the reaction Rh(CH2CHCHCH2)(Cp)* + O* → Rh(CH2CHCHCH2)* + cyclo[CH(O)CHCHCHCH]* on Rh(211) by r2SCAN+rVV10//rev-vdW-DF2 (remark: this method puts whole depositions too far uphill; the slab's lower magnetic state isn't used) → ΔE_rxn (species adsorbed separately) -0.26 eV